First-principles data

According to DFT-PBE, lithium fluoride (LiF) (No. 225) (+0.5% [001] uniaxial strain) has a lowest q = 0 optical phonon frequency ν_opt (minus sign if imaginary) of 264.1 cm^-1, a relative permittivity ε_r (electronic contribution, averaged over directions) of 2.049, a n_avg (long-wavelength limit, mean over directions) of 1.432 and an optical anisotropy Δn (n_e − n_o) of 0.001. Experiment gives unstrained LiF (Fm-3m) an electronic permittivity of 1.9 (from n squared) and a refractive index of 1.392 (single crystal, average index). According to PET-MAD-S 1.6 (machine-learned potential), alpha-Ta2C (P-3m1) (-1.5% biaxial strain in the (0001) plane) has a lowest q = 0 optical phonon frequency ν_opt (minus sign if imaginary) of 114.3 cm^-1. At the PET-MAD-S 1.6 (machine-learned potential) level, ScPb2PTe6 (No. 225) shows a lowest q = 0 optical phonon frequency ν_opt (minus sign if imaginary) of -91.36 cm^-1. At the PBE+D4 level, CaCuOTe (No. 47) shows a lowest q = 0 optical phonon frequency ν_opt (minus sign if imaginary) of -148.4 cm^-1. According to DFT-PBE, a sheet of SiSSe has a lowest q = 0 optical phonon frequency ν_opt (minus sign if imaginary) of 165.5 cm^-1. According to PET-OMat-S (machine-learned potential), Fe2Pt3PdNi2 intermetallic (No. 25) has a lowest q = 0 optical phonon frequency ν_opt (minus sign if imaginary) of 85.22 cm^-1. According to DFT-PBEsol, In6AlP3Sb4 (No. 160) has a lowest q = 0 optical phonon frequency ν_opt (minus sign if imaginary) of 22.05 cm^-1. At the SevenNet-l3i5 (machine-learned potential) level, a sheet of Sb2STe2 shows a lowest q = 0 optical phonon frequency ν_opt (minus sign if imaginary) of 35.54 cm^-1. At the PET-MAD-S 1.6+D3(BJ) (machine-learned potential) level, AlBN2 (P-6m2) shows a lowest q = 0 optical phonon frequency ν_opt (minus sign if imaginary) of -157.3 cm^-1. According to DFT-PBEsol, cubic hafnium oxide (No. 225) has a lowest q = 0 optical phonon frequency ν_opt (minus sign if imaginary) of 248.2 cm^-1, a relative permittivity ε_r (electronic contribution, averaged over directions) of 5.314, a n_avg (long-wavelength limit, mean over directions) of 2.305 and an optical anisotropy Δn (n_e − n_o) of 0.000. When HfO2 (phase not stated) is measured, the electronic permittivity is 4 (refractive index squared) and the refractive index is 2.08 (at 480 nm). At the DFT-PBE level, cubic cesium tin bromide (No. 221) shows a lowest q = 0 optical phonon frequency ν_opt (minus sign if imaginary) of -34.63 cm^-1. According to DFT-PBE, anti-NiAs-type niobium nitride has a lowest q = 0 optical phonon frequency ν_opt (minus sign if imaginary) of 166.9 cm^-1. According to PET-OMat-S (machine-learned potential), GaAl2P2Sb (No. 156) has a lowest q = 0 optical phonon frequency ν_opt (minus sign if imaginary) of 52.87 cm^-1. At the DFT-PBEsol level, scandium indium gallium oxide (ScInGa2O6) (No. 164) shows a lowest q = 0 optical phonon frequency ν_opt (minus sign if imaginary) of 93.37 cm^-1. According to MACE-MPA-0 (machine-learned potential), CuPt-ordered In2PAs (No. 160) (+1% (0001) biaxial strain) has a lowest q = 0 optical phonon frequency ν_opt (minus sign if imaginary) of 52.94 cm^-1. According to DFT (r2SCAN), tin selenide (SnSe) (No. 194) has a lowest q = 0 optical phonon frequency ν_opt (minus sign if imaginary) of -85.94 cm^-1.